MS-PBEl run on SnAgPd2 (space group No. 225), substitutional Ni impurity at the Pd site (Ni_Pd), 6.25% Ni-doped finished: density of states within about 0.4 eV of the Fermi level = 0.378 states/eV per atom
HSE06 hybrid DFT run on AlB2-type YB2 (space group P6/mmm), Gd substituting for Y, 1 in 18 finished: density of states within about 0.4 eV of the Fermi level = 0.247 states/eV per atom, spin polarisation near the Fermi level = 0.21 %, net spin moment of the cell = 7.378 μB, largest spin moment on one atom = 7.084 μB